Simulation summary

a free-standing (110) film of 16 cation layers cut from rock salt (Fm-3m) AlN (bare) was studied in one-shot HSE06 on r2SCAN+rVV10 orbitals and geometries (remark: not checked against measurements; the k-mesh can miss a band edge), where its ionisation energy (mean of both faces) equals 5.39 eV, its electron affinity (mean of both faces) equals 2.96 eV and its calculated band gap (counting any surface states) equals 2.44 eV. Within r2SCAN with semicore states, an O atom (bonded to 4 In at 2.17 to 2.41 Å) in amorphous mixed oxide of indium, gallium and zinc in the atomic proportions 10:1:1 (quenched structure 2, no defects) (remark: such values missed their lab check; a learned potential made the glass) is found to have a quadrupole coupling C_Q of ¹⁷O of -2.73 MHz. Within PBE0-D3(BJ)//ωB97X-D3(BJ), vapor-phase SiH₂ insertion into a bond of PtCl₂(CO)₂ producing Pt(SiH₂Cl)Cl(CO)₂ (remark: the same calculation in ωB97M-V missed its lab check on transition metals' reaction enthalpies) is found to have a reaction enthalpy at 298 K of -358.0 kJ/mol. Within ωB97X-D3(BJ), gaseous InCl3(NCMe) (name: (acetonitrile)trichloroindium) is found to have a zero-point energy of 1.377 eV. S-doped Ag Σ5 (210)[001] symmetric tilt grain boundary (fcc) (solute concentration at the boundary of 1 atom/0.75 nm²) was studied in RPBE (remark: only its sign in r2SCAN was checked against measurements), where its Rice-Wang change in the work of separation per solute atom (negative if embrittling) (solute at its most stable site on either fracture surface) equals -0.71 eV. Within r²SCAN, SiGe (F-43m) with C on 3.12% of the Si sites (7.3×10²⁰ cm⁻³) (ordered alloy, periodic array of neutral dopants, at the undoped r2SCAN lattice, no spin-orbit coupling) (remark: not checked against measurements) is found to have a dopant scattering potential for electrons (rms matrix element times cell volume, between states 0.57 Å⁻¹ apart and 0.04 eV from the band edge) of 4 eV Å³. Within rev-vdW-DF2, CH₃O overlayer on Mo(111) (1.2 nm² surface supercell) (remark: the surface itself rearranges; a forced packing, past saturation) is found to have a work function (14.1 per nm²) of 3.33 eV and a mean Bader charge per adsorbate (14.1 per nm²) of -0.59 e. the aqueous cleavage of the As-O bond of As(OH)2-OAs(OH)2 (a cluster model of the native oxide of a III-V compound of As) by water (3 further explicit waters, in pure water, associative path) was studied in LC-ωPBE-D3(BJ)/SMD//B3LYP-D4 (remark: this method missed its lab check; in ωB97M-V/SMD it lies below a neighboring minimum, so is no barrier from that side), where its Gibbs energy of the first transition state relative to the separated reactants (As-O forms, 25 °C) equals 83.1 kJ/mol. Within rev-vdW-DF2 on r2SCAN+rVV10 geometries, the reaction Si-N + H2 → Si-H + H-N of one molecule with one Si-N bond in vitreous Si₂N₂O (minimum encountered when sampling such bonds) (remark: the same calculation in r2SCAN+rVV10 missed its lab check on reaction energies; a learned potential made the glass) is found to have a reaction energy (from the free gas and the empty glass, negative if favourable) of -0.43 eV. Within r2SCAN+rVV10, HfO₂ with the monoclinic P21/c structure, Ca acceptors on 3.12% of the cation sublattice, O-site vacancies (1.56%) providing charge compensation (Hf₃₁CaO₆₃ SQS supercell, one configuration, matched to the polar phase's (001) plane at +2% biaxial strain, own lowest-energy orientation) (remark: not checked against measurements) is found to have a mean static permittivity (at fixed strain) of 17.0, a static permittivity normal to the film (at fixed strain, with its long axis in the film's plane and its twofold axis in the film's plane) of 19.2, a mean optical permittivity of 4.50, a lowest principal static permittivity (at fixed strain) of 14.4, a middle principal static permittivity (at fixed strain) of 17.4 and a highest principal static permittivity (at fixed strain) of 19.3. A surface Ge atom (bonded to 3 Ge, and to O of the adsorbate; 0.6 Å below the adsorbate-free surface's top heavy atom) beside intact adsorbed acetylacetone (enol) on bare Ge(100), with buckled dimers (p(2×2)) (coverage 0.78 per nm²) was studied in r2SCAN on r2SCAN+rVV10 geometries, where its Bader charge of Ge (ground state) equals 0.51 e and its Bader charge of Ge (with the core hole, counting its charge) equals 0.29 e. polar orthorhombic (Pca21) HfO2 with Mg on 3.12% of the cation sites and compensating vacancies on 1.56% of the O sites ((001) film at -2% biaxial strain, one quasi-random Hf31MgO63 cell, uniform polarization reversal through the tetragonal structure) was studied in r2SCAN+rVV10 (remark: not checked against measurements), where its switching barrier equals 70.8 meV per formula unit, its energy of the reversed state relative to the start, with the dopants left in place equals 11.8 meV per formula unit and its spontaneous polarization (half the charge switched along c) equals 56.0 μC/cm². CH₃C(O)₂CHC(CH₃)O* dissociation into CH₃C(CH)O* and CH₃C(O)O* on Co(0001) was studied in harmonic transition-state theory on optB88-vdW//rev-vdW-DF2 (remark: the same calculation in rev-vdW-DF2 missed its lab check on barriers), where its log10 of the forward rate constant in s⁻¹ (200 °C) equals 9.4, its log10 of the forward rate constant in s⁻¹ (300 °C) equals 10.1, its log10 of the forward rate constant in s⁻¹ (400 °C) equals 10.6 and its log10 of the backward rate constant in s⁻¹ (300 °C, per site at unit coverages) equals 1.6. the reaction NH* + O* → OH* + N* on Si-terminated CoSi2(111) precovered with 16.1 Si per nm² (1.12 nm² surface supercell) was studied in optB88-vdW//rev-vdW-DF2 (remark: the same calculation in rev-vdW-DF2 missed its lab check on clean surfaces' barriers; the surface itself rearranges), where its reverse activation barrier from the separately adsorbed products equals 0.90 eV. Within r²SCAN, the (415̄2) twin grain boundary in WC-structure TaN (remark: not checked against measurements; a lower structure may exist) is found to have a grain boundary energy of 3.314 J/m² and an excess volume per area of 0.60 Å. Within r²SCAN, H_i in low-density a-InGaZnO₄ (ρ = 5.24 g/cm³) (q = 0, H–Zn = 1.74 and 1.76 Å, nearest O at 2.39 Å from H) (remark: a learned potential made the glass) is found to have a Bader charge of H of -0.18 e. Within harmonic transition-state theory on r2SCAN+rVV10//rev-vdW-DF2, the splitting of surface-bound CH₂CH into surface-bound CH₂C and one hydrogen adatom on the molybdenum/silicon-terminated (110) face of tetragonal MoSi₂ (remark: the same calculation in rev-vdW-DF2 missed its lab check on barriers) is found to have a log10 of the forward rate constant in s⁻¹ (200 °C) of 9.2, a log10 of the forward rate constant in s⁻¹ (300 °C) of 9.9, a log10 of the forward rate constant in s⁻¹ (400 °C) of 10.4 and a log10 of the backward rate constant in s⁻¹ (300 °C, per site at unit coverages) of 5.5. a pair of neutral C and Ni atoms in vacuum (energies in the center-of-mass system, classical scattering by the repulsive branch of the lowest state identified) was studied in scalar-relativistic r2SCAN (remark: not checked against measurements), where its momentum-transfer cross section (at 100 eV) equals 1.77 Å², its momentum-transfer cross section (at 300 eV) equals 1.06 Å², its momentum-transfer cross section (at 1000 eV) equals 0.506 Å² and its momentum-transfer cross section (at 3000 eV) equals 0.209 Å². N on Si's site next to interstitial O in diamond cubic Si (Fd-3m) (charge 0, spin 1/2, about C1 symmetry, nucleus: Si with 4 Si at 2.35 to 2.36 Å, 3.72 Å from the atom with the most spin) was studied in HSE (remark: the isotropic part lacks core polarization), where its isotropic ²⁹Si hyperfine coupling a equals -34.1 MHz and its axial ²⁹Si hyperfine coupling b (A∥ = a + 2b) equals -4.05 MHz. H_i near the SiO₂/4H-SiC(11̄00) interface (depth of 1.8 Å in amorphous SiO₂ from interface 1, 1 O neighbor(s) in charge state +1, 1 O neighbor(s) in charge state -1) was studied in HISS (remark: one site in one model; shallow levels aren't counted; the H stays a proton, with its electrons on the stack's own atoms), where its stable charge with the Fermi level at the VBM of 4H-SiC equals 1 e and its stable charge with the Fermi level at the CBM of 4H-SiC equals -1 e. An In atom (with a share of the trapped electrons; neighbours O at 2.11, 2.13, 2.31 and 2.50 Å; nearest metal In at 2.92 Å; 2.64 Å from the defect) at interstitial H (charge -1; as a hydroxyl; nearest metals In at 2.5 Å, In at 2.6 Å, In at 2.6 Å, Ga at 2.9 Å and In at 3.0 Å) in amorphous mixed oxide of indium, gallium and zinc in the atomic proportions 1:2:1 was studied in LAK ΔSCF on r2SCAN geometries (remark: not checked against measurements; a learned potential made the glass; it may ionize in a larger cell; metals trap two of the electrons, and in HSE06 such forms are almost never as stable as charge +1; includes a lasting rearrangement of the glass; without the cell's charged background, about 0.2 eV higher per unit of positive charge), where its core-level In 3d binding-energy shift (relative to its element's mean in the defect-free film) equals -0.49 eV. Within RPBE//rev-vdW-DF2, the reaction 2 Ni(iPr-dad)2(g) + 2 SiHCl3(g) → Ni2Si(s) + 2 iPr-dad(g) + SiCl4(g) + 2 CH3CHCH2(g) + 2 CH2CCH2(g) + 4 HCN(g) + 4 H2(g) + 2 HCl(g) (iPr-dad: 1,4-diisopropyl-1,4-diazabutadiene) (remark: this method missed its lab check, putting depositions too far uphill) is found to have an electronic reaction energy of 8.74 eV, a reaction free energy with each gas at 1 bar (200 °C) of -2.92 eV, a reaction free energy with each gas at 1 bar (300 °C) of -5.00 eV and a reaction free energy with each gas at 1 bar (400 °C) of -7.08 eV. A Mo atom (bonded to 1 O at 2.32 Å, 8 Mo at 2.57 to 3.19 Å and 1 Hf at 3.46 Å; in the electrode's outer plane) in a stack of monoclinic HfO2(010) between Mo(110) electrodes was studied in LAK ΔSCF on r2SCAN geometries (remark: atoms' shifts narrowly missed their lab check; one small model of the interface), where its core-level Mo 3d5/2 binding energy (from the Fermi level, calibrated to one measured line) equals 228.03 eV and its core-level Mo 3d binding-energy shift (relative to the mean line inside the electrode) equals -0.15 eV. The etch step (*N)2(*NH)Zr(NH2) + HCl(g) → (*N)2(*NH)ZrCl + NH3(g) (HCl replacing NH2; Zr in place of the reacting Si atom; the site also has a dative bond to *NH) on β-Si3N4(0001) with 6.0 NH2 and 6.0 NH per nm² (1.50 nm² cell) was studied in RPBE//r2SCAN+rVV10 (remark: r2SCAN+rVV10 missed its lab check on barriers; a barrierless path may exist; a higher saddle may lie on the way; the saddle covers only a later part of the step; the saddle covers only part of the step; the saddle may be that of another motion), where its reverse barrier (from the adsorbed products) equals 0.40 eV.